Computed values

optB88-vdW predicts that SnAuLi2 in F-43m (P = 6 GPa) has a density of states within about 0.2 eV of the Fermi energy of 0.242 states/eV per atom and an avg. Fermi velocity vF of 10.86 10⁵ m/s.

LDA gives TiHfSe4 in P-3m1 a density of states within about 0.2 eV of the Fermi energy of 0.220 states/eV per atom.

LAK gives Mo2Al in I4/mmm (on the lattice of Cr2Al) a density of states within about 0.2 eV of the Fermi energy of 0.914 states/eV per atom and an avg. Fermi velocity vF of 3.288 10⁵ m/s.

PBE predicts that Ti2Hf3N5 in C2/m (+1.5% biaxial (100) strain at constant perpendicular cell length) has a density of states within about 0.2 eV of the Fermi energy of 0.404 states/eV per atom, a strain-induced change in total energy of 8.897 meV atom⁻¹ and a half-trace of the in-plane stress tensor (compression negative) of 8.334 GPa.

optB88-vdW predicts that 4H-Ag has a density of states within about 0.2 eV of the Fermi energy of 0.282 states/eV per atom, an avg. Fermi velocity vF of 13.85 10⁵ m/s and a total-energy difference E − E_R-3m of 0.63 meV atom⁻¹.

PBEsol predicts that RuBiO3 in R3c has a density of states within about 0.2 eV of the Fermi energy of 0.660 states/eV per atom.

LDA predicts that Ge4SiC3 in P3m1 has a density of states within about 0.2 eV of the Fermi energy of 0.222 states/eV per atom.

r2SCAN+SOC predicts that ThP2 in P4/nmm (using the ThAs2 cell parameters) has a density of states within about 0.2 eV of the Fermi energy of 0.368 states/eV per atom.